Q: What does HSE06 give for Hf2N2Se (space group P63/mmc) (+1.5% biaxial strain in the (0001) plane, other dimensions held)?
A: The average nearest-neighbour interatomic distance is 2.302 angstrom, the smallest first-neighbour distance of nitrogen is 2.147 angstrom and the maximum first-shell bond length around nitrogen is 2.158 angstrom.